First-principles data

Compound	Space group	Method	Enthalpy of formation [eV/atom]
NbWAs2P2	Cm	DFT-PBEsol	-0.5
Sr2TiIrO6	P4/mcc, tetragonal	DFT-PBE	-2.4